DFT results

H₂O at the β-Si₃N₄(0001) surface, 6.0 Si–H bonds and 6.0 NH per nm², undissociated, 0.67 molecules/nm²
functional: r²SCAN+rVV10
minimum H-bond length, adsorbate O-H···N (H···acceptor distance): 2.09 Å
largest O-H bond length change, adsorbed minus free molecule: 0.015 Å

CH3F adsorbed on α-cristobalite SiO2(101) with 2.4 OSiMe3 and 2.4 OH per nm², coverage 0.61 per nm², intact
functional: r²SCAN+rVV10
remark: one of several forms of this termination
shortest donor-H-to-acceptor distance in O-H···F hydrogen bonds from the surface: 1.83 Å
largest C-F bond length change, adsorbed minus free molecule: 0.020 Å
largest C-H bond length change, adsorbed minus free molecule: -0.002 Å

NMe3 adsorbed on 4H-SiC(0001), with one OH on each top Si atom, undissociated, 1.02 molecules/nm²
functional: r²SCAN+rVV10
remark: an idealized termination
shortest donor-H-to-acceptor distance in O-H···N hydrogen bonds from the surface: 1.68 Å
largest C-N bond length change, adsorbed minus free molecule: 0.010 Å

acetylacetone (enol) adsorbed on amorphous Si2N2O with 1.7 NH2, 3.4 OH and 3.4 NH per nm², undissociated, 0.85 molecules/nm²
functional: r²SCAN+rVV10
remark: one small patch, and a learned potential made the glass; the surface is metastable, as it has a lower form
shortest O-H···O hydrogen bond length, from surface H to acceptor O: 1.85 Å
largest O-H bond length change, adsorbed minus free molecule: -0.011 Å
largest C-O bond length change, adsorbed minus free molecule: 0.010 Å

acetone adsorbed on hydroxylated anatase TiO2(001), with 4.7 terminal OH per nm², undissociated, 0.78 molecules/nm²
functional: r²SCAN+rVV10
remark: the real surface's reconstruction is left out; at best metastable, as a reacted form is lower in r2SCAN+rVV10
shortest O-H···O hydrogen bond length, from surface H to acceptor O: 1.57 Å
largest C-O bond length change, adsorbed minus free molecule: 0.015 Å
largest C-C bond length change, adsorbed minus free molecule: -0.015 Å

COS adsorbed on amorphous Al2O3 with 7.2 OH per nm², coverage 0.90 per nm², intact
functional: r²SCAN+rVV10
remark: one small patch, and a learned potential made the glass; the surface is metastable, as it has a lower form
shortest O-H···O hydrogen bond length, from surface H to acceptor O: 2.22 Å
largest S-C bond length change, adsorbed minus free molecule: 0.002 Å
largest C-O bond length change, adsorbed minus free molecule: 0.000 Å

HF adsorbate on a substrate-free MoS₂ monolayer, undissociated, 0.72 molecules/nm²
functional: r²SCAN+rVV10
minimum H-bond length, adsorbate F-H···S (H···acceptor distance): 2.31 Å
largest F-H bond length change, adsorbed minus free molecule: 0.008 Å

COS on Si(100)-(2×1) where every dimer carries one OH on one atom and one H on the other, the OH always on the same side of the row, undissociated, 0.85 molecules/nm²
functional: r²SCAN+rVV10
remark: at best metastable, as a reacted form is lower in r2SCAN+rVV10
shortest O-H···O hydrogen bond length, from surface H to acceptor O: 2.15 Å
largest S-C bond length change, adsorbed minus free molecule: -0.004 Å
largest C-O bond length change, adsorbed minus free molecule: 0.003 Å